First-principles data

a Ga dangling bond (backed by two As and one O) with added OH near the interface of Al2O3 on Ga-terminated GaAs(001) (interface 1 (cation-terminated upper (001) face of GaAs under Al2O3), 0.7 Å into GaAs) was studied in r²SCAN (remark: one site in one model; the site was built around H, so may be tight; a lower structure may be missing; the passivant also bonds to other atoms; its depth differs with its charge; not checked against measurements), where its passivation reaction energy (exothermic negative), exchanging atoms with O2 and H2 gas molecules, Fermi level at mid-gap of GaAs equals -4.06 eV and its ΔEr of passivation by H2O releasing 1/2 H2 (ΔEr < 0 exothermic), EF = midgap of GaAs equals -1.58 eV.
a Si dangling bond (backed by two C and one N) with added OH near the interface of nitrided SiO2 on 4H-SiC(11-20) (0.7 Å into the 4H-SiC from interface 1) was studied in HSE06 (remark: one site in one model; the site was built around H, so may be tight; a lower structure may be missing; its depth differs with its charge; not checked against measurements), where its passivation reaction energy (negative if exothermic) exchanging atoms with O2 molecules and H2 molecules (Fermi level at mid-gap of 4H-SiC) equals -5.11 eV and its ΔEr of passivation by H2O releasing 1/2 H2 (ΔEr < 0 exothermic), EF = midgap of 4H-SiC equals -2.49 eV.